Simulation summary

We ran LDA on SnZnSe2 in R3m and found that its electron effective mass m* is 0.33 m_0.
We ran SevenNet-l3i5 (machine-learned potential) on CsKAgInBr6 in F-43m and found that its highest Gamma-point phonon wavenumber of the calculated cell is 164.6 cm⁻¹.
When Bi substituting for Se in Mg4SSeTe2 in Pm (1 in 4) is calculated with MS2, the computed max. energy gap near EF is 1.166 eV and the computed highest occupied to lowest unoccupied eigenvalue gap is 0.000 eV.
We ran LAK on a (100)-oriented surface of rutile GeO2 in P42/mnm (t_film = 11.1 Å) and found that its computed Eg (direct) is 3.074 eV. When bulk GeO2 (rutile, P42/mnm) is measured, the band gap is 4.68 eV.
When a (11-20)-oriented surface of GeSiCSn in P3m1 (t_film = 5.6 Å) is calculated with GGA-PBEsol, the average nearest-neighbor distance ⟨dNN⟩ is 2.045 Å, the height difference between the highest and lowest nuclei in the film is 4.669 Å and the shortest nearest-neighbor distance is 1.771 Å.
When a (001)-oriented surface of Al (t_film = 22.2 Å) is calculated with LDA (remark: doubtful: the k-mesh, or the interpolation on it, may be too coarse), the density of states N(E) averaged over approximately EF ± 0.2 eV is 0.435 states/eV per atom.
We ran PET-OMat-S (machine-learned potential) on NaAu2CdGe2 in Imm2 and found that its min. optical phonon freq. at Γ (imag. as negative) is 35.07 cm⁻¹.
We ran MACE-MPA-0+D3(BJ) (machine-learned potential) on a two-dimensional (2D) nanosheet of BiInSe3 in R3m (number of layers: 2) and found that its cleavage energy is 0.4 J/m2.